According to RPBE at r2SCAN's lattice, a defect pair of a sulfur atom occupying an oxygen lattice site and the hydrogen interstitial (S_{O}–H_{i}) in monoclinic HfO2 (defect charge -1, O site with CN = 3, C1 point symmetry) has a shortest H–Hf bond length at the defect of 1.915 Å.